Computed values

formula	space group	system	functional	remark	result
LaCoGe3 (100) surface	I4mm	4.3 Å film	GGA-PBEsol	-	work function 4.22 eV
V7Ir	I4/mmm	Ti substituting for V (site 2 of 3), 1 in 28	GGA-PBEsol	-	density of states within about 0.4 eV of the Fermi level 1.013 states/eV per atom
Ag2ZnSnS4	I-42m	Pb substituting for Ag, 1 in 8	SCAN+rVV10	doubtful: it includes the strain energy of another functional's geometry	substitution energy 0.89 eV
Ca2NH	R-3m	(11-20) surface, 14.1 Å film	LDA	-	electron affinity 1.85 eV
CuBC4N4	P-43m	Co dopant on a B site, 1 in 4	optB88-vdW	-	theoretical widest gap near the Fermi level 1.369 eV; theoretical gap between filled and empty levels 0.384 eV
Cr2Hf2C3	P-1	Mo dopant on a Cr site, 1 in 10	vdW-DF-cx	-	density of states within about 0.4 eV of the Fermi level 0.557 states/eV per atom
FePt2Ni2	R3m	-	GGA-PBEsol	-	volume 12.8 Å³ per atom
Hf3S2SeTe3	Cm	neutral Te monovacancy (site 3 of 3), 27-atom cell	r2SCAN+D3(BJ)	-	density of states within about 0.4 eV of the Fermi level 0.357 states/eV per atom
Hf4S5Se3	P3m1	-	HSE06+D3(BJ)	-	theoretical widest gap near the Fermi level 1.402 eV; theoretical gap between filled and empty levels 1.402 eV
CdSiSbAs	I2_12_12_1	-	SevenNet-l3i5 (machine-learned potential)	-	volume 28.0 Å³ per atom
Y2AuP2O	C2/m	-	HSE06	-	theoretical band gap 0.00 eV
ScAgTiSe4	Imma	-	PET-OMAD-S (machine-learned potential)	-	formation energy -1.08 eV per atom
CuPtSb	F-43m	-	PET-OMAD-S (machine-learned potential)	-	formation energy -0.18 eV per atom
DyNi2P2	I4/mmm	-	GGA-PBEsol	doubtful	density of states within about 0.4 eV of the Fermi level 1.456 states/eV per atom
V2Mo13 (010) surface	P-1	12.7 Å film	r²SCAN	-	surface energy 3.23 J/m²
Pd3In (0001) surface	P6_3/mmc	9.1 Å film	r²SCAN	doubtful	density of states within about 0.2 eV of the Fermi level 0.867 states/eV per atom
hexagonal La2O3 (10-11) surface	P-3m1	11.8 Å film	HSE06	-	surface energy 1.18 J/m²
Li2SnO3	Cmc2_1	-	HSE06@PBE	-	theoretical smallest direct gap 3.713 eV
Rb2TiCl4Br2	I4/mmm	-	HISS	doubtful	electron effective mass 2.52 electron masses
Mg2GeSe4	I-42m	(101) surface, 5.2 Å film	TASK	-	ionization energy 6.67 eV
Ru6CoCuAl8	P4/mmm	Au substituting for Co, 1 in 4	MACE-MPA-0 (machine-learned potential)	-	substitution energy -0.01 eV
Ti2NbPd8	C2/m	-	r²SCAN	-	shortest distance between two atoms 2.597 Å
HfSSe	C2/m	sheet, 2 layers	LDA	-	hole mass (harmonic mean over directions) 0.187 m_e
Zr3PtNi2Zn3	P31m	neutral Ni-on-Zr antisite, 27-atom cell, from the pure elements	SOGGA	doubtful: it includes the strain energy of another functional's geometry	formation energy 2.38 eV